When Tl3TmBi2Te6 in C2/m is calculated with r²SCAN+rVV10, the n-type DOS effective mass is 0.42 m_0, the effective conduction band density of states (300 K) is 6.8e+18 cm^-3, the energy offset of the second conduction band from the first is 0.20 eV, the hole effective mass is 0.60 m_0, the hole density-of-states effective mass is 1.0 m_0 and the N_v at 300 K is 2.5e+19 cm^-3.

We ran r2SCAN on intermetallic Ni15PdZn4 in P4/mmm and found that its E_f is -0.07 eV atom⁻¹.

When intermetallic Sm2PdGa12 in P4/nbm is calculated with r2SCAN, the mean net atomic charge of Sm from Bader analysis is 1.48 e, the mean net atomic charge of Pd from Bader analysis is -0.97 e and the mean net atomic charge of Ga from Bader analysis is -0.17 e.

We ran r²SCAN+rVV10 on C22H24Eu2O16 in P-1 and found that its single-crystal elastic constant C11 is 54.8 GPa, its single-crystal elastic constant C12 is 10.5 GPa, its single-crystal elastic constant C13 is 13.7 GPa, its single-crystal elastic constant C22 is 49.8 GPa, its single-crystal elastic constant C23 is 25.5 GPa and its single-crystal elastic constant C33 is 88.5 GPa.

When rhodium ruthenium oxide (RhRuO4) in I4_1md is calculated with r2SCAN, the NN Ru–O separation is 1.94 Å and the NN Rh–O separation is 1.96 Å.

When RbBiGeS4 in P21/c is calculated with r²SCAN+rVV10, the single-crystal elastic constant C44 is 10.2 GPa, the single-crystal elastic constant C55 is 12.3 GPa, the single-crystal elastic constant C66 is 14.7 GPa, the single-crystal elastic constant C15 is -9.5 GPa, the single-crystal elastic constant C25 is 0.4 GPa and the single-crystal elastic constant C35 is 1.7 GPa.

When the 119Sn Mössbauer spectrum of intermetallic Ti3Ru4Sn in Pmmm is calculated with r2SCAN, the Sn isomer shift δ (vs. CaSnO3 or SnO2) is 1.22 mm/s, the tin quadrupole splitting Δ is 0.83 mm/s, the principal component of the electric field gradient at the tin site is 8.70 ×10²¹ V/m² and the Sn-site field-gradient asymmetry parameter is 1.

We ran HSE06 on C11H9ClN2O2 in P-1 and found that its calculated E_g (direct) is 3.93 eV and its calculated E_g^SOC is 3.93 eV.